DFT results

trigonal HfGeTi2O8 (#143)
functional: SevenNet-l3i5 (machine-learned potential)
volume: 25.0 Å³/atom